Calculated properties

crystal & symmetry & case & method & remark & result & observed \\
\hline
Sr2CaPbS4 & P2/m & - & rev-vdW-DF2 & - & orientationally averaged effective hole mass (harmonic average) 0.626 m₀ & - \\
ordered In$_{0.5}$Al$_{0.5}$S & I4/mcm & - & r²SCAN & - & lowest optical-branch frequency at the BZ center (negative for an imaginary mode) 51.43 1/cm & - \\
MgAl$_{2}$Te$_{4}$ & R$\bar{3}$m & - & rev-vdW-DF2 & - & single-crystal elastic constant C13 10.44 GPa; single-crystal elastic constant C33 41.26 GPa; single-crystal elastic constant C44 9.57 GPa; Poisson's ratio from the Hill-averaged bulk and shear moduli 0.274 & - \\
ordered Sr$_{0.5}$Ca$_{0.5}$I$_{2}$ & P2/m & - & SevenNet-0+D3(BJ) (machine-learned potential) & - & lowest optical-branch frequency at the BZ center (negative for an imaginary mode) 33.86 1/cm & - \\
K2TlInBr4 & P2/m & - & HISS+SOC & - & calculated bandgap energy 3.7 eV & - \\
SnSi$_{5}$C$_{6}$ & P3m1 & - & MVS & - & m$_{e}$* 0.46 m₀ & - \\
Cu$_{2}$In & Cmcm & pressurized to 2 GPa & PET-MAD-S 1.6 (machine-learned potential) & without LO-TO splitting & maximum zone-center phonon frequency (no LO-TO splitting) 212 1/cm & - \\
YMoB$_{4}$ & P6/mmm & - & RPA@r2SCAN & - & formation energy -0.5 eV atom⁻¹ & - \\
NaAg3HfS4 & P-43m & - & GGA-PBEsol & without LO-TO splitting & maximum zone-center phonon frequency (no LO-TO splitting) 371 1/cm & - \\
TeO2 & C2 & at 6 GPa & HSE & - & calculated bandgap energy 4.1 eV & TeO2 (α, P41212) at ambient pressure: optical gap = 3.75 eV \\
ZnScSe$_{2}$ & R$\bar{3}$m & lattice fixed to that of MgScSe$_{2}$ & HSE & - & calculated bandgap energy 0.0 eV & - \\
BiSAt & P2$_{1}$/m & +4.5% uniaxial strain parallel to [100] & PET-MAD-S 1.6+D3(BJ) (machine-learned potential) & - & lowest optical-branch frequency at the BZ center (negative for an imaginary mode) 34.51 1/cm & - \\
Y$_{3}$Au$_{2}$ & Cmmm & - & PET-OMAD-S (machine-learned potential) & - & lowest optical-branch frequency at the BZ center (negative for an imaginary mode) 38.47 1/cm & - \\
Ti$_{3}$NbN$_{4}$ & I4/mmm & - & GGA-PBEsol & - & cell volume per atom 10 Å³ per atom & - \\
Hf2Zr2S3Se5 & P3m1 & - & rVV10 & - & m$_{e}$* 0.50 m₀ & - \\
ordered Hf$_{0.75}$Zr$_{0.25}$ & P$\bar{6}$m2 & - & HSE & - & calculated bandgap energy 0.0 eV & - \\
PtZn$_{2}$Ga & P4/mmm & - & PET-MAD-S 1.6 (machine-learned potential) & - & lowest optical-branch frequency at the BZ center (negative for an imaginary mode) 81.11 1/cm & - \\
BaSr$_{2}$NiO$_{4}$ & C2/c & - & LDA+U & doubtful: it includes the strain energy of another functional's geometry & formation energy referenced to the R$\bar{3}$c phases of Ba$_{3}$NiO$_{4}$ and Sr$_{3}$NiO$_{4}$ 19.61 meV per atom & - \\
Zr$_{2}$N$_{2}$Se & P6$_{3}$/mmc & - & HISS & - & calculated lowest direct bandgap 2.962 eV & - \\
VPtAl$_{2}$ & P4/mmm & - & r²SCAN & - & N(E) within ~0.2 eV of E$_{F}$ 0.583 states/eV per atom; mean carrier speed at the Fermi energy 3.819 10⁵ m/s; Drude ħω_p (rms average over x, y and z) 4.458 eV; intraband plasma energy for polarisation parallel to the basal plane 4.704 eV; Drude plasma frequency for light polarized along c 3.920 eV; directionally averaged resistivity–mean free path product 11.52 10⁻¹⁶ Ω m² & - \\
Al5As2Sb3 & I-4m2 & - & HISS+SOC & - & calculated lowest direct bandgap 1.723 eV & - \\
V$_{3}$W$_{5}$ & Im$\bar{3}$m & +1.5% biaxial strain in (110), no Poisson relaxation & GGA-PBEsol & - & lowest optical-branch frequency at the BZ center (negative for an imaginary mode) 143.7 1/cm & - \\
Ga3AlPAs3 & R3m & - & GFN1-xTB (tight binding) & - & lowest optical-branch frequency at the BZ center (negative for an imaginary mode) 41.02 1/cm & - \\
LiMg$_{2}$NS & P4/mmm & - & HSE & - & calculated bandgap energy 2.9 eV & - \\